[r2SCAN] NiFeGe4 in I4/mcm (remark: With all its spins parallel, the crystal lies 104 meV per spin above this order in r2SCAN, which is far less than in the model. So its spins don't follow the model, and none of these values can be relied on): antiferromagnetic ordering temperature = 543 K, T_ord (mean field) = 747 K, Curie–Weiss temperature = -930 K, spin-wave bandwidth = 268 meV, fastest spin-wave speed = 150 km s⁻¹, minimum spin-wave velocity = 83 km s⁻¹